DFT results

M06-SX gives NaCl-type magnesium telluride (+4.5% equibiaxial strain in (111), other strain components zero) a theoretical min. direct gap of 2.457 eV. Experimentally, unstrained MgTe (zincblende, F-43m) has a band gap of 3.4 eV (direct, low temperature). DFT (LDA) gives GaMnV (space group #107) a lowest optical-branch frequency at the BZ center (negative for an imaginary mode) of 195.9 cm-1. SOGGA gives Ga3Au6Nb2Ta (space group #65) a formation enthalpy of -0.2 eV/atom. DFT-r2SCAN gives AlYN2 (space group #156) a theoretical bandgap energy of 2.2 eV.